Calculated properties

crystal; space group; system; functional; result
magnesium tin nitride (MgSnN₂); R3m; +3% uniaxial strain along [0001]; PBE; volume 15 A^3/atom
Ni₇PdGe₄Si₄; Pm; +1.6% uniaxial strain along [001], other dimensions held; BLYP; average DOS within approximately ±0.4 eV of the Fermi level 0.319 states/eV per atom
lead tin titanium sulfide (Pb₂SnTiS₆); Pmm2; -; PBE; average DOS within approximately ±0.2 eV of the Fermi level 0.105 states/eV per atom
Sc₂Ge₂Te₅; P-3m1; -; GLLB-SC; hole effective mass (harmonic mean over directions) 0.538 mₑ